Computed values

With HSE06 ΔSCF on r²SCAN+rVV10 geometries, we obtain for a surface O atom (bonded to Si, and to C of the adsorbate; 1.8 Å below the adsorbate-free surface's top heavy atom) beside reacted CoCp(CO)2 (inserted into a surface Si-O bond) on dehydrated a-SiO2 surface carrying free OH groups (1.4 per nm²) alongside strained, exposed Si atoms (adsorbed at an areal density of 0.69/nm²) (remark: its lab check passed, but had no case like this; one small patch, and a learned potential made the glass; the surface is metastable, as it has a lower form; other products may be lower) a binding energy Eb of the oxygen 1s level with respect to the vacuum level of the surface without adsorbates (calibrated to one measured line) of 538.19 eV and an O 1s relative binding energy (substrate line set to zero) of 0.03 eV.